Computed values

Ti2 W3 in I4/mmm
functional: PBEsol
DOS within ~0.2 eV of EF: 1.175 states/eV per atom
free-carrier plasma energy averaged over all directions: 5.279 eV
ab-plane unscreened plasma frequency: 5.748 eV
bare c-axis plasma frequency ωp,c: 4.189 eV
mean ρ0 × λ over crystal directions: 7.191 10⁻¹⁶ Ω m²
product of resistivity and electron mean free path in the ab plane: 5.976 10⁻¹⁶ Ω m²